Simulation summary

According to r2SCAN with HSE06 band edges, cadmium-site cerium in ordered CdSiAs₀.₅P₁.₅ (C2, no. 5) (in the growth that favours it most) has a defect formation energy at mid-gap of 1.91 eV.
According to HSE06 hybrid DFT, Al on Hf's site next to Ta on Hf's site in HfO2 (Pca21) (remark: some electrons of Al_Hf–Ta_Hf(-6) may be the host's own; Al_Hf–Ta_Hf(-6) may not be converged; some electrons of Ta_Hf(-5) may be the host's own; Ta_Hf(-5) may not be converged) has a binding energy of the complex (energy cost of separating the pair) for (Al_Hf–Ta_Hf)⁶⁻ formed from Al_Hf⁻ + Ta_Hf⁵⁻ of -0.31 eV.
Experimentally, ZnS (phase not stated) has an ionisation energy of 7.5 eV (photothreshold). According to r2SCAN meta-GGA, the (21-30) surface of 4H-ZnS (P63mc) (ending in half a plane of Zn2S2 over ZnS, from the bulk band edges) has an ionization potential of 6.30 eV.
At the r2SCAN meta-GGA level, migration of the phosphorus interstitial in wurtzite BeO (q = -1) shows a three-dimensional migration energy of 1.04 eV.